Computed values

Task: estimate the RPBE ΔSCF on r2SCAN+rVV10 geometries result for a C atom (bonded to H, 2 C and Ru, and to Ru of the surface) of intact adsorbed (2,4-dimethylpentadienyl)(ethylcyclopentadienyl)ruthenium on bare RuAl(110) surface (adsorbed at a surface density of 1.00 × 10¹⁴ per cm²) (remark: not checked against measurements; partly dissociated, with a bond stretched by over 18%).
Answer: core-level C 1s binding-energy shift (relative to C bonded to H, 2 C and Ru in gaseous Ru(EtCp)(dmpd), 1.42, 1.43 and 2.20 Å from its heavy neighbours, after adding the adsorbate-free surface's work function) -0.32 eV

Q: What does r2SCAN on HSE06 geometries give for Tc on Ga's site in zinc-blende GaP (F-43m) (charge -1, spin 1/2, about C3v symmetry, nucleus: P with 1 Tc at 2.29 Å and 3 Ga at 2.34 to 2.37 Å, 2.29 Å from the atom with the most spin, mean of 3 alike) (remark: the isotropic part lacks core polarization)?
A: The isotropic component of the phosphorus-31 hyperfine tensor is -36.6 MHz and the ³¹P anisotropic hyperfine coupling constant b (A∥ = a + 2b) is 0.66 MHz.

Q: What does r2SCAN+rVV10 give for the band of the antisymmetric N-H stretch of weakly hydrogen-bonded NH2 bonded to Si (the lower in wavenumber of 2 such; 2 modes per cell) at the reacting site after the step N-H* + HfI4 → N-HfI3* + HI on (0001) face of beta-Si3N4 carrying 6.0 NH2 sites and 6.0 NH sites per nm² (1.5 nm² supercell) (remark: such values missed their lab check in r2SCAN+rVV10; the product may have lower forms)?
A: The harmonic wavenumber of the lowest mode in the band is 3558 cm⁻¹ and the highest harmonic normal-mode frequency within the band is 3580 cm⁻¹.

Q: What does HISS give for amorphous indium gallium oxide (In:Ga = 1:5 in atomic ratio) with interstitial oxygen (site hosting a peroxo group at defect charge 0, one O having Ga neighbors at 1.97 and 2.01 Å, its partner Ga at 1.95 Å and In at 2.23 Å) (remark: a learned potential made the glass; not checked against measurements, and a related check on crystals missed; a single hole may be bound too weakly; one site in one model)?
A: The effective Hubbard correlation energy U of the defect is -1.21 eV.

Q: What does DD-PBE0 on HSE06 geometries give for a pair made of a Zr vacancy defect and substitutional F on the O site in zircon (ZrSiO4) (charge 0, spin 1/2, about C1 symmetry, nucleus: F with 1 Si at 1.62 Å and 1 Zr at 2.48 Å, part of the defect, 3.17 Å from the atom with the most spin) (remark: this charge is never the stable one)?
A: The Fermi contact hyperfine constant for ¹⁹F is -0.35 MHz, the anisotropic ¹⁹F hyperfine constant b (A∥ = a + 2b) is 2.78 MHz and the Voronoi atomic spin population ρ is 0.001 electrons.

Task: estimate the r²SCAN result for an O atom (bonded to 1 Ga and 3 Zn; 3.07 Å from the defect) at an O vacancy (charge +2; the missing O was bonded to 1 Ga and 2 Zn; nearest metals Zn at 2.1 Å, Zn at 2.1 Å, Ga at 2.5 Å, Zn at 2.9 Å and Zn at 3.3 Å) in amorphous Ga-Zn-O with Ga:Zn = 1:2 (remark: not checked against measurements; a learned potential made the glass; includes a lasting rearrangement of the glass; without the cell's charged background, about 0.2 eV higher per unit of positive charge; with the core hole its sign may differ).
Answer: O 1s BE shift (initial state only) vs. mean O BE of the defect-free film 0.86 eV and initial-state oxygen 1s core-electron binding energy minus that of the same atom without the defect 0.23 eV

Task: estimate the TASK on r2SCAN geometries result for 4H-SiC (P63mc) at a substitutional Cd doping level of 7.6×10²⁰/cm³ (1.56% of C lattice sites) (neutral dopants periodically arranged on hexagonal sites (4 Si neighbors, symmetry 3m), undoped lattice constants from r2SCAN, SOC omitted) (remark: not checked against measurements).
Answer: hole–dopant coupling strength (RMS matrix element × cell volume, Δk = 0.59 Å⁻¹, 0.14 eV from the VBM) 99 eV Å³

Task: estimate the r²SCAN result for an In atom (neighbours O at 2.05, 2.07, 2.25, 2.33, 2.42 and 2.45 Å; nearest metal Ga at 3.09 Å; 3.94 Å from the defect) at an O vacancy (charge +1; the missing O was bonded to 2 In and 1 Ga; nearest metals Ga at 1.8 Å, In at 2.1 Å, In at 2.3 Å, In at 3.2 Å and Ga at 3.3 Å) in amorphous In-Ga-O with In:Ga = 2:1 (remark: not checked against measurements; a learned potential made the glass; the structure isn't a minimum in HSE06; it may ionize in a larger cell; this method's Ga and In couplings were 30 to 70% too small in two measured radicals; the isotropic part lacks core polarization; this form is never the stable one in HSE06).
Answer: A_iso(¹¹⁵In) 172 MHz, principal hyperfine parameter Aii of ¹¹⁵In (smallest in magnitude) 171 MHz, principal value of A(¹¹⁵In) with the second-largest magnitude 172 MHz and principal value of A(¹¹⁵In) with the largest magnitude 172 MHz

Task: estimate the RPBE//r2SCAN+rVV10 result for the ligand transfer F* + GeCl4 → Cl* + GeFCl3, which hands Cl to a top Al atom (originally bonded to 2 O and 2 F) on fluorinated α-Al2O3(0001), with 10.2 F per nm² (1.37 nm² cell) (remark: r2SCAN+rVV10 missed its lab check on barriers; a more strongly bound state lies off this path; the starting site has a lower form).
Answer: Ea,overall (largest rise from any state to a later one, incl. desorption) 0.99 eV

Q: What does r²SCAN give for a pair made of substitutional Si on the Y site and substitutional F on the O site in cubic Y2O3 (No. 206) (Y site (6 × O, 2.25–2.33 Å), q = -2) (remark: such values missed their lab check)?
A: The O 1s EB(defective) − EB(pristine) in the initial-state picture for an atom 2.7 Å from the defect centre is 0.18 eV, the O 1s EB(defective) − EB(pristine) in the initial-state picture for an atom 2.9 Å from the defect centre is 0.18 eV, the average change in oxygen 1s binding energy from its perfect-crystal value for 2 atoms 3.0 Å from the defect center (initial-state approximation) is -1.04 eV, the O 1s EB(defective) − EB(pristine) in the initial-state picture for an atom 3.3 Å from the defect centre is -0.40 eV, the O 1s EB(defective) − EB(pristine) in the initial-state picture for an atom 3.4 Å from the defect centre is -0.41 eV and the O 1s EB(defective) − EB(pristine) in the initial-state picture for an atom 4.0 Å from the defect centre is -1.25 eV.

Q: What does r2SCAN+rVV10 give for the band of the antisymmetric Mo-Cl stretch of Cl bonded to Mo (one mode per cell) at the reacting site after the step O-H* + (O)2MoCl3* → (O)3MoCl2* + HCl (earlier: MoCl5 binds at O-H and loses Cl as HCl, then the grafted group loses Cl as HCl to another O-H) on amorphous SiO2 with 4.1 OH per nm² (1.5 nm² cell) (remark: not checked against measurements; one small patch, and a learned potential made the glass; the product may have lower forms; less sure, as it couples to atoms that were held)?
A: The infrared intensity per cell for polarization perpendicular to the surface is 12 km/mol.

Q: What does PBEsol give for the solute Al on the (110) surface of W (Im-3m) (unreconstructed, with the step along [1-11], on the vicinal (5 4 -1) surface with terraces 11.6 Å wide, one Al per 8.2 Å of step, with Al attached to the step as an adatom) (remark: converged only to about 0.04 eV)?
A: The work function change relative to the clean surface is -0.02 eV.